Computed values

- wurtzite AlN (P63mc), Li on Al's site next to Mg on Al's site, charge 0, spin 3/2, about Cs symmetry, nucleus: Al with 4 N at 1.87 to 1.89 Å, 3.74 Å from the atom with the most spin, mean of 2 alike: DD-PBE0 on HSE06 geometries (remark: the isotropic part lacks core polarization) ²⁷Al isotropic hyperfine coupling constant -8.81 MHz, ²⁷Al anisotropic hyperfine constant b (A∥ = a + 2b) 0.36 MHz
- theta-Al$_{2}$O$_{3}$, Mg-H pair (Mg$_{\mathrm{Al}}$–H$_{\mathrm{i}}$), charge +1, spin 1/2, on the Al site with 6 O at a mean 1.93 Å, about C1 symmetry, nucleus: Al with 6 O at 1.87 to 1.98 Å, 1.98 Å from the atom with the most spin: DFT-HSE06 (remark: HSE06, which gave the structure, may spread the hole too far; the isotropic part lacks core polarization) ²⁷Al isotropic hyperfine coupling constant -15.0 MHz, ²⁷Al anisotropic hyperfine constant b (A∥ = a + 2b) 1.01 MHz